DFT results

An O atom (bonded to 1 In and 3 Zn; 2.98 Å from the defect) at an O vacancy (charge +2; the missing O was bonded to 1 Ga and 2 Zn; nearest metals Zn at 2.0 Å, Zn at 2.0 Å, Ga at 2.6 Å, Ga at 2.9 Å and In at 3.7 Å) in amorphous InGaZnO4 (a-InGaZnO4) was studied in LAK on r²SCAN geometries (remark: such values missed their lab check; a learned potential made the glass; includes a lasting rearrangement of the glass), where its quadrupole coupling C_Q of ¹⁷O equals -2.95 MHz.